Calculated properties

- chalcopyrite GaCuTe$_{2}$, point defect In$_\text{Cu}$, 1 in 8: GGA-PBEsol (remark: doubtful) substitution energy 1.37 eV
- YCaS$_{2}$ in P6$_{3}$/mmc, point defect Sr$_\text{Ca}$, 1 in 8: PET-MAD-S 1.6 (machine-learned potential) substitution energy 0.02 eV
- SnPb$_{4}$STe$_{4}$ in Cm, point defect Sb$_\text{Te}$ (site 4 of 4), 1 in 12: r2SCAN+rVV10 substitution energy 1.17 eV
- Pb5Sn2Se7 in C2/m, P substituting for Se (site 4 of 4), 1 in 14: PET-MAD-S 1.6 (machine-learned potential) substitution energy 1.35 eV
- RhCo3Sb12 in R-3, Bi substituting for Sb (next to 1 Co, 1 Rh and 2 Sb), 1 in 24: GGA-PBEsol substitution energy 0.42 eV
- AlPd$_{2}$Ba in R-3m, point defect Ga$_\text{Al}$, 1 in 8: DFT-LDA (remark: doubtful: it includes the strain energy of another functional's geometry) substitution energy 0.15 eV
- AlZn$_{2}$AgS$_{4}$ in I-42m, point defect Ga$_\text{Zn}$, 1 in 8: WC (remark: doubtful: it includes the strain energy of another functional's geometry) substitution energy 1.36 eV
- GaAuNi$_{2}$ in P4/mmm, point defect Ge$_\text{Ga}$, 1 in 8: r2SCAN+SOC (remark: doubtful: it includes the strain energy of another functional's geometry) substitution energy 0.54 eV
- TaTi2C3 in P-3m1, P substituting for C (next to 3 Ta and 3 Ti), 1 in 12: r²SCAN substitution energy 1.73 eV
- Zn$_{2}$Au$_{3}$Sr in P6/mmm, point defect Sn$_\text{Zn}$, 1 in 12: r2SCAN+SOC (remark: doubtful: it includes the strain energy of another functional's geometry) substitution energy 0.49 eV
- WCs$_{2}$SBr$_{5}$ in I4mm, point defect As$_\text{S}$, 1 in 4: r²SCAN substitution energy 1.56 eV
- tetradymite-type Bi$_{2}$Te$_{2}$Se, point defect Cd$_\text{Bi}$, 1 in 14: optB88-vdW (remark: doubtful: it includes the strain energy of another functional's geometry) substitution energy 0.47 eV
- CuPtLa$_{2}$Ge$_{4}$ in C2, point defect Zr$_\text{La}$ (next to 4 Cu, 10 Ge and 1 Pt), 1 in 8: r2SCAN+SOC (remark: doubtful: it includes the strain energy of another functional's geometry) substitution energy 2.38 eV
- CuTlS in P4/nmm, point defect N$_\text{S}$, 1 in 8: SG4 (remark: doubtful: it includes the strain energy of another functional's geometry) substitution energy 3.12 eV
- ordered Sn$_{1.5}$GeSi$_{0.5}$N$_{4}$ in R3m, point defect O$_\text{N}$ (site 1 of 4), 1 in 32: GGA-PBEsol substitution energy -2.09 eV
- ordered PbS$_{0.375}$Se$_{0.5}$Te$_{0.125}$ in P4/mmm, point defect Br$_\text{Se}$ (site 2 of 2), 1 in 8: DFT-LDA (remark: doubtful) substitution energy -0.16 eV
- full-Heusler SnCo$_{2}$Mn, point defect Ni$_\text{Co}$, 1 in 16: GGA-PBEsol substitution energy -0.07 eV
- monoclinic NbTe$_{2}$ in C2/m, point defect Au$_\text{Nb}$ (site 2 of 2), 1 in 9: optB88-vdW (remark: doubtful: it includes the strain energy of another functional's geometry) substitution energy 1.70 eV
- Hf$_{3}$CaN$_{4}$ in P6$_{3}$/mmc, point defect Nb$_\text{Ca}$, 1 in 6: GGA-PBEsol substitution energy 1.36 eV
- Ni2B in I4/mcm, Na substituting for Ni, 1 in 16: PET-OMat-S (machine-learned potential) substitution energy 2.72 eV
- MgB$_{7}$ in C2/m, point defect O$_\text{B}$ (site 1 of 5), 1 in 56: r2SCAN+D3(BJ)-ATM substitution energy 1.47 eV
- Nb6PtAl in Pm-3, Sn substituting for Al, 1 in 4: OFR2 (remark: doubtful: it includes the strain energy of another functional's geometry) substitution energy 0.37 eV
- HfBa$_{2}$Te$_{4}$ in P2$_{1}$/m, Hf-site vanadium, 1 in 4: TM (remark: doubtful: it includes the strain energy of another functional's geometry) substitution energy 1.63 eV
- ordered Ge$_{0.25}$Si$_{0.75}$ in Pm, point defect As$_\text{Ge}$ (next to 4 Si), 1 in 8: HSE substitution energy 0.45 eV